{"compound": "acac* → CH3C(O)CHC(CH2)O* + H* on the Ni(111) surface", "system": "acac: acetylacetonate", "method": "RPBE//rev-vdW-DF2", "activation barrier relative to the adsorbed reactant [eV]": 0.65}
{"compound": "cleavage of the Si–O bond by aqueous H2F3⁻ in the Si(OH)2F-OSiH3 cluster model of SiO2", "system": "3 added explicit waters, c(etchant) = 1 mol/L, along the associative path", "method": "LC-ωPBE-D3(BJ)/SMD//B3LYP-D4", "remark": "this method missed its lab check; the change with temperature is unreliable", "log10 of the pseudo-first-order Eyring rate constant per bond in s⁻¹ at 80 °C and 1 mol/L etchant": 5.0}
{"compound": "Si(100)-(2×1), with one Cl on each dimer atom", "system": "etch step (*Si)2(*SiCl)Si• + SF6(g) → (*Si)2(*SiCl)SiF + SF5(g) (the dangling bond taking F from SF6), 1.18 nm² cell", "method": "RPBE//r²SCAN+rVV10", "remark": "not checked against measurements", "energy change on adsorption of the intact reactant (negative if bound) [eV]": 0.07, "E(separated products) − E(separated reactants) [eV]": -1.69, "reaction energy ΔEr (free reactants to adsorbed products, desorption excluded) [eV]": -1.63, "E_des of the gaseous product [eV]": -0.06}
{"compound": "free-standing (111) slab of monoclinic (P21/c) HfO2 with 5 cation layers", "system": "each surface carrying 3 added H2O per 49 Å²", "method": "r²SCAN+rVV10", "remark": "not checked against measurements", "effective coordination number in cation layer 1 from the surface, averaged over both faces": 6.5, "effective coordination number in cation layer 2 from the surface, averaged over both faces": 6.7, "effective coordination number in cation layer 3 from the surface, averaged over both faces": 6.7}
{"compound": "bare Mo(110)", "system": "MoCl5 adsorbed on a full inhibitor layer of butylamine (bound by BuNH2 → C4H10N* + ½ H2; 5.9 per nm²), 1.54 nm² cell", "method": "transition-state theory on optB88-vdW//r²SCAN+rVV10", "remark": "not checked against measurements; each molecule is taken to wait as the bound ion; it binds more strongly between the inhibitors; the adsorbed precursor is ionized, so this holds only at about one per cell; with estimated vibrations", "Arrhenius desorption activation energy of the intact molecule at 400 °C [eV]": 1.41, "log10 of the rate constant for non-dissociative desorption in s⁻¹ at 250 °C": 3.2, "log10 of the rate constant for non-dissociative desorption in s⁻¹ at 400 °C": 6.3, "log10 of the rate constant for non-dissociative desorption in s⁻¹ at 550 °C": 8.2}
{"compound": "polar o-phase of HfO2 (Pca2_1) with Si substituting 6.25% of the cations and 1.56% of the O sites left vacant without charge compensation", "system": "zero pressure, single Hf30Si2O63 SQS realization, uniform (no nucleation or domain walls) switching via Pbcm with through-plane O displacement past the cations", "method": "r2SCAN", "remark": "not checked against measurements", "ΔEsw (switching barrier) [meV per formula unit]": 198.3, "energy difference between the reversed and initial states at fixed dopant positions [meV per formula unit]": 20.3, "switched charge density along c divided by two (Ps) [μC cm⁻²]": 81.0}
{"compound": "gas-phase dissociative electron attachment e⁻ + SnMe3Br → SnMe2Br⁻ + CH3", "method": "PBE0-D3(BJ)//ωB97X-D3(BJ)", "remark": "not checked against measurements", "thermochemical threshold at 0 K [eV]": 0.56}
{"compound": "pristine β-Ga2O3(010)", "system": "reaction GaCl3* + CO(g) → GaCl3(CO)* at a top Ga atom (originally bonded to 3 O), 1.37 nm^2 surface supercell", "method": "HSE06-D3(BJ)//r²SCAN+rVV10", "remark": "not checked against measurements; a state may be metastable; the surface is metastable, as it has a lower form", "reaction energy of the ligand's uptake [eV]": 0.81}